Computed values

Crystal & Symmetry & System & Method & Remark & Result \\
\hline
Co$_3$Fe & R-3m, #166 & (11-20)-oriented surface, t$_{film}$ = 6.2 Å & r2SCAN & - & work function 4.26 eV \\
BiGaO$_4$ & Cmmm, #65 & (010)-oriented surface, t$_{film}$ = 10.1 Å & MACE-MPA-0 (machine-learned potential) & - & surface energy 0.28 J/m2 \\
Ca2Rh3Pt & R-3m & Mg substituting for Ca, 1 in 8 & SCAN & doubtful: it includes the strain energy of another functional's geometry & substitution energy 0.74 eV \\
In$_7$NP$_6$ & Cm, #8 & Sn substituting for P (Sn$_{P}$) (site 3 of 3), 1 out of 12 & PET-OMAD-S+D3(BJ) (machine-learned potential) & - & substitution energy 1.46 eV \\
Mo$_2$S$_5$Te$_3$V$_2$ & P3m1, #156 & neutral vanadium antisite on the Mo site (next to 6 Te), 36-atom supercell & r2SCAN+rVV10 & - & mean outward shift of the defect site's first shell of neighbours -0.028 Å; largest shift of a host atom 0.032 Å \\
GeMg$_2$ & P31m, #157 & neutral H in an interstitial position (H$_{i}$), 27-atom supercell & WC & - & density of states within about 0.4 eV of the Fermi level 0.205 states/eV per atom \\
ClH$_2$Y & P6/mmm, #191 & (11-20)-oriented surface, t$_{film}$ = 3.8 Å & HSE06 & - & electron affinity 2.81 eV \\
Y8P3S4 & C2/m & neutral H interstitial, 30-atom cell, from the pure elements & r2SCAN+SOC & - & formation energy -0.45 eV \\
Ti4CSb2 & I4/mmm & - & PET-OMAD-S (machine-learned potential) & - & elastic constant C44 20.22 GPa; Poisson's ratio (Hill average) 0.333; longitudinal speed of sound in a polycrystal 4.996 km/s; transverse speed of sound in a polycrystal 2.501 km/s; elastic Debye temperature 325.7 K \\
Hf$_2$Se$_6$Zr & P-31m, #162 & - & SevenNet-0+D3(BJ) (machine-learned potential) & - & formation energy -1.36 eV/atom \\
Cd$_3$Te$_7$Zn$_4$ & P1, #1 & neutral Te-site vacancy (V$_{Te}$) (site 2 of 7), 42-atom supercell, referenced to the pure elements & PBEsol & - & formation energy 2.55 eV \\
InGaSb2 & Pmc21 & (110) surface, 7.7 Å film & r2SCAN+SOC & doubtful: it includes the strain energy of another functional's geometry & surface energy 0.41 J/m2 \\
BaLa$_3$ & - & thin film exposing the (11-20) face, ~11 Å thick, outermost Ba replaced by Eu & PBEsol & - & net magnetic moment 0.64 μB/atom \\
Ge2OF4 & Cc & - & rVV10 & - & calculated widest gap near the Fermi level 3.459 eV; calculated gap between filled and empty levels 3.459 eV \\
GaNiZr$_4$ & P4/mcc, #124 & - & HSE06 & - & density of states within about 0.4 eV of the Fermi level 0.891 states/eV per atom; elastic constant C11 109.5 GPa; elastic constant C12 172.0 GPa; elastic constant C13 84.18 GPa; elastic constant C33 160.8 GPa; elastic constant C44 -14.33 GPa \\
BaMgO$_2$ & Pnma, #62 & (001)-oriented surface, t$_{film}$ = 6.0 Å & PBEsol & - & electron affinity 2.17 eV \\
Ge$_2$Hg$_5$Ni$_8$Zn & Amm2, #38 & - & r2SCAN & - & reflectance at 589 nm 47.23 %; refractive index at 589 nm 2.444; extinction coefficient at 589 nm 2.582; refractive index at 193 nm 1.203; extinction coefficient at 193 nm 2.274 \\
PtS$_8$Se$_2$Sn$_4$ & Cm, #8 & - & PET-MAD-S 1.6+D3(BJ) (machine-learned potential) & - & bulk modulus 36 GPa \\
AgGa2Al5 & C2/m & Zn substituting for Ag, 1 in 4 & HSE12s & - & density of states within about 0.4 eV of the Fermi level 0.306 states/eV per atom \\
Ni$_4$Pd & - & thin film exposing the (110) face, slab thickness ca. 9 Å, Miller indices {100} referred to the underlying cubic lattice & LDA & - & density of states within about 0.2 eV of the Fermi level 1.762 states/eV per atom; spin polarisation near the Fermi level -77.46 %; largest spin moment on one atom 0.771 μB \\
C$_6$Ti$_5$Zr & P4/mmm, #123 & - & r2SCAN+D3(BJ) & - & density of states within about 0.4 eV of the Fermi level 0.138 states/eV per atom \\
In2Ga2N3As & R3m & - & r2SCAN+rVV10 & - & density of states within about 0.4 eV of the Fermi level 0.065 states/eV per atom \\
BaS$_3$Sr$_2$ & Immm, #71 & - & r2SCAN+rVV10 & - & calculated widest gap near the Fermi level 2.677 eV; calculated gap between filled and empty levels 2.677 eV \\
CaO$_6$PtRa$_2$ & Fm-3m, #225 & Cl substituting for O (Cl$_{O}$), 1 out of 24 & PBEsol & doubtful: the cell isn't fully relaxed & density of states within about 0.4 eV of the Fermi level 0.629 states/eV per atom \\
Al$_2$H$_2$Sr & P-3m1, #164 & (11-20)-oriented surface, t$_{film}$ = 11.3 Å & HSE06 & - & density of states within about 0.2 eV of the Fermi level 0.272 states/eV per atom \\
AgCa$_2$In & Pmma, #51 & (110)-oriented surface, t$_{film}$ = 9.1 Å & WC & doubtful: it includes the strain energy of another functional's geometry & surface energy 0.82 J/m2 \\
Fe$_6$Ni$_5$Pd & Cmmm, #65 & (010)-oriented surface, t$_{film}$ = 15.9 Å & PBEsol & - & mean distance to the nearest neighbour 2.454 Å; distance between the film's outermost nuclei 14.20 Å; shortest distance between two atoms 2.396 Å \\
scheelite LuO$_4$V & - & Sr substituting for vanadium (Sr$_{V}$), 1 out of 8 & PBEsol & - & lattice constant a 5.043 Å; lattice constant c 10.99 Å; mean distance from the doped site to its 4 nearest neighbours 2.273 Å; change in volume per atom 4.156 % \\
MoS$_{10}$Ta$_2$W$_2$ & Cm, #8 & nanosheet, layer number N = 1 & r2SCAN+SOC & - & calculated smallest direct gap 0.285 eV \\
La2Pt4Al3Si & C222 & Ga substituting for Pt (site 3 of 3), 1 in 12 & PBEsol & - & substitution energy 1.46 eV \\
Fe13Si3 & Pm-3m & neutral C interstitial, 32-atom cell, Fe-rich & r2SCAN & doubtful: it includes the strain energy of another functional's geometry & formation energy 2.09 eV \\
B5N4P & I-4 & - & r2SCAN & - & volume 7.0 Å³/atom \\